Simulation summary

transition-state theory on optB88-vdW//r2SCAN+rVV10 predicts that the reaction [C4H9S]* + Ru(tmm)(CO)3 → [C4H9S]Ru(tmm)(CO)2* + CO (Ru(tmm)(CO)3 = tricarbonyl(trimethylenemethane)ruthenium) at a full inhibitor layer of butanethiol (bound by BuSH + F* → C4H9S* + HF; 4.2 per nm²) on HfO$_{2}$ (amorphous, 6.7 surface F per nm²) (1.19 nm² slab cell, gas phase at 10 Pa) (remark: not checked against measurements; an unconfirmed saddle; one patch of a glass that a learned potential made; the slab has a lower form; with estimated vibrations) has an activation energy for reaction out of the adsorbed state from the Arrhenius equation at 250 °C of 2.22 eV, a decadic logarithm of the rate coefficient in s⁻¹ for reaction out of the adsorbed state at 250 °C of -8.7, a log10(k$_{rev}$/s⁻¹) at 250 °C of 9.3 and a decadic logarithm of the reaction probability per incident molecule at 250 °C of -18.9.